Relaxed structures from a DFT study of the aqueous equilibrium [Pd(C2H7NO)(H2O)2]²⁺ + C2H7NO ⇌ [Pd(C2H7NO)2]²⁺ + 2 H2O; ligand, in any protonation state: ethanolamine

They can include metastable forms and fragments. Learned potentials proposed many of the starting structures.

A dissolved species (4 C, 18 H, 2 N, 4 O and 1 Pd atoms, charge +2, singlet), relaxed in B3LYP-D4 in a continuum of water:
29
pbc="F F F"
Pd -0.352 -0.788 0.873
N -0.697 -1.593 -0.965
C -0.759 -0.653 -2.117
C -1.616 0.566 -1.838
O -2.913 0.146 -1.386
H -1.586 -2.1 -0.892
H 0.005 -2.314 -1.166
H -1.149 -1.21 -2.984
H 0.262 -0.32 -2.347
H -1.706 1.151 -2.766
H -1.142 1.202 -1.07
N 1.665 -0.965 0.64
C 2.378 0.179 0.009
C 1.956 1.521 0.573
O 2.094 1.507 2.002
H 1.879 -1.818 0.111
H 2.05 -1.131 1.577
H 2.163 0.167 -1.068
H 3.459 0.021 0.152
H 2.597 2.302 0.136
H 0.908 1.739 0.303
O 0.013 0.026 2.764
O -2.409 -0.526 1.137
H -0.749 0.536 3.087
H -2.801 -0.287 0.249
H -3.529 0.893 -1.445
H 2.062 2.418 2.334
H -2.855 -1.342 1.423
H 0.772 0.672 2.673

A dissolved species (4 C, 16 H, 2 N, 3 O and 1 Pd atoms, charge +2, singlet), relaxed in B3LYP-D4 in a continuum of water:
26
pbc="F F F"
Pd 0.244 0.199 -0.644
N 1.365 -0.825 0.714
C 0.653 -1.603 1.769
C 0.152 -2.96 1.304
O -0.883 -2.91 0.316
H 1.994 -1.448 0.193
H 1.981 -0.148 1.174
H 1.364 -1.781 2.592
H -0.169 -0.987 2.161
H 0.975 -3.533 0.85
H -0.204 -3.513 2.187
N 0.398 1.954 0.371
C 0.041 3.068 -0.551
C -1.171 2.665 -1.356
O -0.831 1.391 -1.978
H -0.253 1.92 1.165
H 1.332 2.107 0.767
H -0.165 3.985 0.021
H 0.901 3.245 -1.212
H -2.055 2.524 -0.716
H -1.393 3.398 -2.145
O 0.018 -1.567 -1.725
H -0.578 -1.47 -2.487
H -1.674 -2.489 0.69
H -0.424 -2.2 -1.082
H -1.617 0.979 -2.377

A dissolved species (4 C, 14 H, 2 N, 2 O and 1 Pd atoms, charge +2, singlet), relaxed in B3LYP-D4 in a continuum of water:
23
pbc="F F F"
Pd -0.152 0.001 -0.008
N 1.264 0.631 -1.313
C 0.6 1.376 -2.419
C -0.64 0.622 -2.836
O -1.415 0.428 -1.617
H 1.754 -0.196 -1.677
H 1.975 1.217 -0.86
H 0.337 2.373 -2.041
H 1.289 1.486 -3.27
H -1.241 1.199 -3.552
H -0.392 -0.363 -3.26
N 1.112 -0.36 1.534
C 0.323 -0.443 2.795
C -0.926 -1.25 2.533
O -1.575 -0.615 1.393
H 1.841 0.357 1.613
H 1.595 -1.249 1.349
H 0.065 0.581 3.096
H 0.925 -0.909 3.589
H -0.688 -2.293 2.272
H -1.61 -1.224 3.392
H -2.143 -0.202 -1.765
H -2.3 -1.167 1.052

A dissolved species (4 C, 14 H, 2 N, 2 O and 1 Pd atoms, charge +2, singlet), relaxed in B3LYP-D4 in a continuum of water:
23
pbc="F F F"
Pd -0.037 0.121 -0.107
N 0.349 0.148 1.882
C -0.5 1.19 2.526
C -0.497 2.419 1.645
O -0.839 2.017 0.283
H 1.346 0.364 2.009
H 0.191 -0.767 2.319
H -0.112 1.426 3.529
H -1.516 0.784 2.622
H 0.505 2.866 1.578
H -1.217 3.173 1.987
N 0.781 -1.698 -0.467
C 0.264 -2.204 -1.769
C 0.283 -1.074 -2.77
O -0.456 0.019 -2.15
H 0.585 -2.368 0.284
H 1.802 -1.587 -0.501
H 0.882 -3.043 -2.122
H -0.763 -2.56 -1.606
H -0.219 -1.356 -3.706
H 1.309 -0.736 -2.98
H -1.805 2.022 0.162
H -0.336 0.847 -2.648

A dissolved species with 12 outer waters (4 C, 38 H, 2 N, 14 O and 1 Pd atoms, charge +2, singlet), relaxed in B3LYP-D4 in a continuum of water:
59
pbc="F F F"
Pd -0.158 0.561 0.415
N 1.285 0.897 -0.956
C 0.679 1.691 -2.051
C -0.624 1.035 -2.453
O -1.411 0.838 -1.246
H 1.612 -0.016 -1.317
H 2.089 1.376 -0.517
H 0.501 2.711 -1.682
H 1.363 1.745 -2.914
H -1.193 1.666 -3.151
H -0.447 0.051 -2.912
N 1.097 0.245 1.964
C 0.363 0.47 3.233
C -0.997 -0.185 3.118
O -1.597 0.324 1.904
H 1.94 0.835 1.88
H 1.38 -0.75 1.882
H 0.256 1.553 3.385
H 0.925 0.047 4.081
H -0.903 -1.28 3.044
H -1.638 0.069 3.974
H -1.958 -0.022 -1.327
H -2.435 -0.179 1.664
O -3.801 -0.87 1.154
H -4.435 -0.119 0.969
H -4.248 -1.473 1.767
O -0.312 -2.848 -0.721
H -0.501 -3.78 -0.909
H -1.157 -2.366 -0.903
O -2.605 -1.421 -1.216
H -3.209 -1.697 -1.95
H -3.147 -1.359 -0.392
O 5.276 -0.149 0.48
H 4.768 -0.97 0.266
H 5.783 -0.368 1.277
O 1.48 -2.612 1.495
H 0.8 -2.685 0.792
H 2.331 -2.611 1.005
O 3.768 -2.364 -0.13
H 4.269 -3.165 -0.348
H 3.167 -2.203 -0.903
O -5.263 1.282 0.565
H -4.561 1.864 0.176
H -5.902 1.139 -0.15
O 3.346 1.777 0.904
H 4.085 1.135 0.783
H 3.764 2.643 1.104
O 1.87 -1.795 -1.968
H 1.906 -2.013 -2.911
H 1.046 -2.22 -1.617
O -3.196 2.795 -0.389
H -3.427 3.378 -1.128
H -2.543 2.159 -0.757
O 4.522 4.249 1.486
H 4.392 4.908 0.785
H 4.147 4.663 2.279
O -4.247 -2.198 -3.248
H -4.44 -1.484 -3.876
H -3.854 -2.9 -3.791

A dissolved species with 12 outer waters (4 C, 42 H, 2 N, 16 O and 1 Pd atoms, charge +2, singlet), relaxed in B3LYP-D4 in a continuum of water:
65
pbc="F F F"
Pd -0.227 0.186 -0.145
N -0.493 -0.875 -1.857
C -0.59 -0.147 -3.145
C -1.61 0.975 -3.111
O -2.857 0.487 -2.603
H -1.348 -1.429 -1.716
H 0.267 -1.567 -1.917
H -0.857 -0.881 -3.922
H 0.396 0.272 -3.388
H -1.74 1.368 -4.132
H -1.248 1.799 -2.47
N 1.767 -0.207 -0.228
C 2.629 0.763 -0.948
C 2.342 2.202 -0.565
O 2.398 2.353 0.86
H 1.882 -1.14 -0.645
H 2.093 -0.306 0.739
H 2.457 0.645 -2.027
H 3.679 0.507 -0.734
H 3.09 2.852 -1.045
H 1.342 2.499 -0.925
O 0.117 1.234 1.639
O -2.28 0.585 -0.019
H -0.631 1.879 1.803
H -2.666 0.584 -0.94
H -3.594 1.081 -2.899
H 2.448 3.32 1.087
H -2.737 -0.166 0.466
H 0.958 1.759 1.513
O 1.467 -3.073 -1.366
H 0.641 -3.435 -0.969
H 2.174 -3.214 -0.693
O 3.122 -1.541 2.577
H 2.194 -1.355 2.845
H 3.557 -0.659 2.491
O -1.005 -3.899 -0.363
H -1.075 -3.513 0.539
H -1.704 -3.453 -0.874
O 2.584 4.97 1.438
H 2.729 5.135 2.383
H 1.774 5.461 1.225
O -4.846 2.088 -3.478
H -4.854 2.957 -3.045
H -5.725 1.718 -3.298
O -2.105 2.663 1.815
H -2.42 2.095 1.078
H -2.067 3.56 1.45
O 0.46 -0.993 3.231
H 0.319 -0.823 4.175
H 0.301 -0.133 2.778
O -1.299 -2.805 2.193
H -0.651 -2.168 2.591
H -1.461 -3.477 2.872
O -3.226 -2.27 -1.579
H -3.322 -1.43 -2.068
H -3.443 -2.035 -0.651
O -3.405 -1.508 1.118
H -2.696 -2.003 1.608
H -4.148 -1.403 1.73
O 4.332 0.912 2.205
H 3.666 1.473 1.739
H 4.537 1.388 3.023
O 3.511 -3.199 0.465
H 3.351 -2.599 1.241
H 3.745 -4.056 0.849
